Calculated properties

formula & case & functional & Z*(Na), mean [e] & Z*(Hf), mean [e] & Z*(Zr), mean [e] & Z*(O), mean [e] \\
\hline
Na-substituted polar orthorhombic Hf$_{0.5}$Zr$_{0.5}$O$_2$ with Na on 6.25% of cation sites and 4.69% of the O sites vacant to compensate it & σ = 0, single SQS configuration, Hf$_{15}$Zr$_{15}$Na$_2$O$_{61}$ & r²SCAN+rVV10 & 1.12 & 5.12 & 5.27 & -2.59 \\